We ran LAK on r2SCAN geometries on an O atom (bonded to 2 In and 2 Zn; 3.93 Å from the defect) at an O vacancy holding one H (charge +1; as H on metal; the missing O was bonded to 1 In, 2 Ga and 1 Zn; nearest metals Ga at 2.0 Å, Ga at 2.0 Å, Zn at 2.1 Å, In at 2.4 Å and Zn at 3.7 Å) in low-density amorphous InGaZnO₄ (5.24 g/cm³) (remark: such values missed their lab check; a learned potential made the glass; the structure isn't a minimum in HSE06) and found that its NQCC C_Q for ¹⁷O is 2.21 MHz. When the reaction O-H* + Hf(MeCp)2Me(OMe) → O-Hf(MeCp)2Me* + MeOH (Hf(MeCp)2Me(OMe) = methoxo(methyl)bis(methylcyclopentadienyl)hafnium) at a full inhibitor layer of butylphosphonic acid (bound by BuPO3H2 + OH* → PC4H10O3* + H2O; 3.4 per nm²), less one molecule per cell, on amorphous SiO₂ with 4.1 OH/nm² (1.45 nm² cell, gas at 10 Pa) is calculated with transition-state theory on ωB97M-V//r2SCAN+rVV10 (remark: not checked against measurements; a spectator ligand has slipped on or left its metal; from a constrained structure, not a true saddle; one patch of a glass that a learned potential made; the separated products may be too high; the slab has a lower form; with estimated vibrations), the lg(r_net / s⁻¹) per site, competing pathways excluded, T = 150 °C is -10.4, the lg(r_net / s⁻¹) per site, competing pathways excluded, T = 250 °C is -9.4 and the lg(r_net / s⁻¹) per site, competing pathways excluded, T = 350 °C is -8.6.